DFT results

Tc₂WO₇ (I4̄m2, no. 119) was studied in SCAN, where its density equals 6.43 g/cm³ and its DOS at E_F equals 0.60 per eV per atom.
Within r²SCAN, YCo (P63/mmc) is found to have a net magnetic moment μ of 0.00 μ_B/atom. As measured, YCo (amorphous) has a saturation moment per atom of 0.3 μB (film, 4.2 K).
Within r²SCAN, Sr2PbTiO6 (P21/c) is found to have a net magnetic moment μ of 0.00 μ_B/atom.
Sn₂ZrSe₆ (C2/c, no. 15) was studied in r2SCAN+rVV10, where its heat of formation equals -0.69 eV per atom.
Fe₂BaP₄ (I4/mmm, no. 139) was studied in r²SCAN (remark: the magnetic order is undecided), where its net magnetic moment μ equals 0.00 μ_B/atom.
Within r2SCAN+rVV10, Bi₂SiS₅ (P2₁/c, no. 14) is found to have a density of 5.15 g/cm³, an energy relative to competing phases of 51 meV/atom and a cohesion energy of 3.68 eV per atom.
Al2B (R-3m) was studied in r²SCAN, where its density equals 2.85 g/cm³, its energy relative to competing phases equals 62 meV/atom, its cohesion energy equals 4.43 eV per atom and its DOS at E_F equals 0.25 per eV per atom.
Cu₅YS₄ (P2₁/c, no. 14) was studied in r2SCAN+rVV10, where its theoretical bandgap energy equals 1.42 eV.
Within r²SCAN, AuYGe (P6₃mc, no. 186) is found to have a shear modulus of elasticity of 48 GPa and a tensile modulus of 125 GPa.
Within r2SCAN+U+rVV10, NbSnCoO₆ (P3̄1c, no. 163) is found to have a heat of formation of -2.07 eV per atom.
Within r2SCAN+rVV10, Mn₃Cr₂ (I4/mmm, no. 139) is found to have a heat of formation of 0.02 eV per atom.
ZrPt₂Se₄ (P6₃/mmc, no. 194) was studied in r2SCAN+rVV10, where its net magnetic moment μ equals 0.00 μ_B/atom.
Within r2SCAN+U, Ni2NbO5 (I4mm) is found to have a density of 4.27 g/cm³, an energy relative to competing phases of 249 meV/atom and a DOS at E_F of 0.21 per eV per atom.
Ba₃O₄ (Pnnm, no. 58) was studied in r²SCAN, where its density equals 5.78 g/cm³, its energy relative to competing phases equals 14 meV/atom and its cohesion energy equals 4.95 eV per atom.
Within r²SCAN, a (111̄)-oriented Fe₆La₄O₁₅ surface (Cm, no. 8) is found to have a γ_surf of 1.08 J m⁻².
InGa2AlO6 (P21/c) was studied in r2SCAN+rVV10, where its density equals 5.70 g/cm³, its energy relative to competing phases equals 23 meV/atom and its cohesion energy equals 5.33 eV per atom.